rev-vdW-DF2 gives the band of the Si-O stretch of O bonded to Hf and Si (mixed with the antisymmetric Hf-O stretch of O bonded to Hf and Si; the lower in wavenumber of 2 such; one mode per cell) at the reacting site after the step Hf-O-H* + SiMe3(NMe2) → Hf-O-SiMe3* + HNMe2 (earlier: HfCl4 binds at O-H and loses Cl as HCl, then H2O replaces the grafted group's Cl with OH, releasing HCl (three times)) on α-cristobalite SiO2(101) with 4.9 single silanols per nm² (1.6 nm² cell) (remark: such values missed their lab check in r2SCAN+rVV10; another conformer than in r2SCAN+rVV10; the product may have lower forms) a harmonic wavenumber of 902 cm-1.